B3 Ga1 N2 P2, nanosheet, uniaxially strained in-plane by +1%, normal to a shortest lattice vector | vdW-DF3-opt2 (remark: doubtful) | electron affinity: 3.7 eV
Hf1 Mo3 N2 (P4mm) | r²SCAN | elastic constant C33: 502.1 GPa | elastic constant C44: 121.8 GPa | Poisson's ratio (Hill average): 0.277 | longitudinal speed of sound in a polycrystal: 6.698 km/s | transverse speed of sound in a polycrystal: 3.722 km/s | elastic Debye temperature: 531.5 K
Hf1 Lu1 N1 O2 (Imma) | r²SCAN | hole mass (harmonic mean over directions): 0.421 m_e | median energy of the optical transitions: 7.206 eV
Ca4 Ge1 Ni4 Si3 (R3), (0001) in-plane biaxial strain of +4.5%, no out-of-plane cell relaxation | HSE | density of states within about 0.4 eV of the Fermi level: 0.274 states/eV per atom | energy relative to the unstrained cell: 39.46 meV/atom | mean in-plane stress, positive in tension: 6.560 GPa